First-principles data

Formula  Symmetry  Case  Functional  Remark  Result
IrRuO<sub>4</sub>  Pmn2<sub>1</sub>, #31  (001) in-plane biaxial strain of +1.2%  LDA  doubtful: the average over energy may be far from the value at the Fermi level itself, and can even change the other way  electronic density of states near the Fermi level (within about 0.4 eV) 0.542 states/eV per atom
Ti<sub>3</sub>TaSi<sub>4</sub>C<sub>8</sub>  R3m, #160  -  HSE  -  electronic density of states near the Fermi level (within about 0.4 eV) 0.125 states/eV per atom
BiAgTe<sub>2</sub>  P4/mmm, #123  -  LDA  -  electronic density of states near the Fermi level (within about 0.4 eV) 0.472 states/eV per atom
ReMoS<sub>2</sub>Te<sub>2</sub>  Cm, #8  strained +2.4% in shear between [001] and [010]  rVV10  -  electronic density of states near the Fermi level (within about 0.4 eV) 0.305 states/eV per atom; E<sub>strained</sub> − E<sub>unstrained</sub> 2.251 meV atom⁻¹; shearing stress 1.337 GPa
TaSn3S8  P-3m1  -  HSE06+D3(BJ)  -  electronic density of states near the Fermi level (within about 0.4 eV) 0.127 states/eV per atom
Ta2NbW5  Cmmm  -  MS2  -  electronic density of states near the Fermi level (within about 0.4 eV) 0.537 states/eV per atom
GaAl<sub>3</sub>CoRuSc<sub>3</sub>  Pm, #6  67% unlike-species pairs, Pm ordering  GGA-PBEsol  -  electronic density of states near the Fermi level (within about 0.4 eV) 0.577 states/eV per atom; ΔE relative to the P-6 configuration 24.33 meV atom⁻¹
C8H24Cl2AuN4O8  P-1  -  HSE06+D3(BJ)  -  electronic density of states near the Fermi level (within about 0.4 eV) 0.060 states/eV per atom